{"compound": "amorphous In-Ga mixed oxide with a molar In-to-Ga ratio of 1:5", "system": "O atom (bonded to 2 Ga; 3.11 Å from the defect) at interstitial H (charge -1; as a hydroxyl; nearest metals Ga at 2.6 Å, In at 2.7 Å, Ga at 2.8 Å, Ga at 3.1 Å and Ga at 3.2 Å)", "method": "HSE06 on r2SCAN geometries", "remark": "such values missed their lab check; a learned potential made the glass; metals trap two of the electrons, and in HSE06 such forms are almost never as stable as charge +1; includes a lasting rearrangement of the glass", "¹⁷O quadrupolar coupling constant C_Q [MHz]": -7.58}
{"compound": "non-crystalline Ga2O3", "system": "O atom (bonded to 3 Ga; 3.54 Å from the defect) at interstitial H (charge -1; as a hydroxyl; nearest metals Ga at 2.4 Å, Ga at 2.6 Å, Ga at 3.0 Å, Ga at 3.4 Å and Ga at 3.4 Å)", "method": "LAK on r2SCAN geometries", "remark": "such values missed their lab check; a learned potential made the glass; metals trap two of the electrons; includes a lasting rearrangement of the glass", "¹⁷O quadrupolar coupling constant C_Q [MHz]": 5.33}
{"compound": "amorphous mixed oxide of indium, gallium and zinc in the atomic proportions 2:3:1", "system": "O atom (bonded to 2 In and 1 Ga at 1.86 to 2.15 Å), defect-free, quenched sample 6", "method": "DFT-r2SCAN", "remark": "such values missed their lab check; a learned potential made the glass", "¹⁷O quadrupolar coupling constant C_Q [MHz]": 4.69, "asymmetry η_Q of the quadrupole coupling tensor": 0.34}
{"compound": "amorphous mixed oxide of indium, gallium and zinc in the atomic proportions 3:2:1", "system": "O atom (bonded to 1 In, 1 Ga and 2 Zn at 1.84 to 2.29 Å), defect-free, quenched sample 5", "method": "HSE06 on r2SCAN geometries", "remark": "such values missed their lab check; a learned potential made the glass", "¹⁷O quadrupolar coupling constant C_Q [MHz]": 2.63}
{"compound": "amorphous In-Zn mixed oxide with a molar In-to-Zn ratio of 1:5", "system": "O atom (bonded to 1 In and 3 Zn; 3.21 Å from the defect) at interstitial H (charge -1; as a hydroxyl; nearest metals Zn at 2.5 Å, Zn at 2.5 Å, Zn at 2.5 Å, Zn at 2.6 Å and Zn at 3.1 Å)", "method": "HSE06 on r2SCAN geometries", "remark": "such values missed their lab check; a learned potential made the glass; it may ionize in a larger cell; metals trap two of the electrons, and in HSE06 such forms are almost never as stable as charge +1", "¹⁷O quadrupolar coupling constant C_Q [MHz]": 2.46}
{"compound": "amorphous In-Ga mixed oxide with a molar In-to-Ga ratio of 1:2", "system": "O atom (bonded to 2 In and 1 Ga; 3.99 Å from the defect) at interstitial H (charge +1; as a hydroxyl; nearest metals Ga at 2.3 Å, Ga at 2.7 Å, In at 2.7 Å, Ga at 2.8 Å and Ga at 2.9 Å)", "method": "LAK on r2SCAN geometries", "remark": "such values missed their lab check; a learned potential made the glass; includes a lasting rearrangement of the glass", "¹⁷O quadrupolar coupling constant C_Q [MHz]": 4.29}
{"compound": "amorphous In-Ga mixed oxide with a molar In-to-Ga ratio of 2:1", "system": "O atom (bonded to 3 In and 1 Ga at 1.89 to 2.32 Å), defect-free, quenched sample 3", "method": "DFT-r2SCAN", "remark": "such values missed their lab check; a learned potential made the glass", "¹⁷O quadrupolar coupling constant C_Q [MHz]": 2.55, "asymmetry η_Q of the quadrupole coupling tensor": 0.34}
{"compound": "amorphous In-Ga oxide (In:Ga = 1:1)", "system": "O atom (bonded to 3 In; 3.00 Å from the defect) at an O vacancy holding one H (charge -1; as H on metal; the missing O was bonded to 2 In and 2 Ga; nearest metals Ga at 2.3 Å, In at 2.3 Å, Ga at 2.5 Å, In at 2.7 Å and Ga at 2.8 Å)", "method": "LAK on r2SCAN geometries", "remark": "such values missed their lab check; a learned potential made the glass; it may ionize in a larger cell; metals trap two of the electrons, and in HSE06 such forms are almost never as stable as charge +1", "¹⁷O quadrupolar coupling constant C_Q [MHz]": 3.81}
{"compound": "amorphous Ga-Zn mixed oxide with a molar Ga-to-Zn ratio of 2:1", "system": "O atom (bonded to 1 Ga and 2 Zn at 1.83 to 1.96 Å), defect-free, quenched sample 7", "method": "HSE06 on r2SCAN geometries", "remark": "such values missed their lab check; a learned potential made the glass", "¹⁷O quadrupolar coupling constant C_Q [MHz]": 5.46}
{"compound": "amorphous mixed oxide of indium, gallium and zinc in the atomic proportions 2:1:3", "system": "O atom (bonded to 2 In and 2 Zn; 3.22 Å from the defect) at an O vacancy (charge +2; the missing O was bonded to 3 In and 1 Zn; nearest metals In at 2.3 Å, In at 2.3 Å, In at 2.4 Å, Zn at 2.8 Å and Zn at 3.3 Å)", "method": "LAK on r2SCAN geometries", "remark": "such values missed their lab check; a learned potential made the glass; the sign means little, as η is near 1", "¹⁷O quadrupolar coupling constant C_Q [MHz]": -1.09}